## In2NP in P3m1, under +3% shear between [1-100] and [0001]
PBE results
lowest ω_opt(Γ) (< 0 if imaginary): 59.92 cm⁻¹

## CsNbF6 in R-3, -1% [0001] uniaxial strain
PBEsol results
lowest ω_opt(Γ) (< 0 if imaginary): 35.46 cm⁻¹
one-third of the trace of the high-frequency dielectric tensor: 2.237
static refractive index n(0) averaged over directions: 1.496
birefringence Δn (n_e − n_o): 0.026

## MnFe3 in Pm-3m, +1.5% (001) biaxial strain
PBE results
remark: doubtful
lowest ω_opt(Γ) (< 0 if imaginary): 137.7 cm⁻¹

## Hf2WVO8 in Cmmm
CHGNet 0.3.0 (machine-learned potential) results
lowest ω_opt(Γ) (< 0 if imaginary): -181.7 cm⁻¹